Formula & Space group & System & Theory & Remark & Result \\
\hline
monoclinic HfO2 & P21/c & Y on Hf's site next to interstitial H, charge -1, spin 1/2, about C1 symmetry, nucleus: Hf with 7 O at 2.05 to 2.24 Å, 3.54 Å from the atom with the most spin & DD-PBE0 on HSE06 geometries & hardly checked against measurements for such a metal; this charge is never the stable one; the orbital term is left out, and may be large; the isotropic part lacks core polarization & isotropic ¹⁷⁷Hf hyperfine coupling a 13.5 MHz; axial ¹⁷⁷Hf hyperfine coupling b (A∥ = a + 2b) -0.39 MHz \\
α-cristobalite SiO2(101) with 4.9 single silanols per nm² & - & band of the symmetric Ru-C stretch of CH bonded to two C and Ru (one mode per cell) at the reacting site before the step O-Ru(C5H5)* + H2O → O-Ru(OH)* + CpH (earlier: RuCp2 binds at O-H and loses Cp as CpH), 1.6 nm² cell & PBEsol & - & mean length of the stretching bonds 2.103 Å \\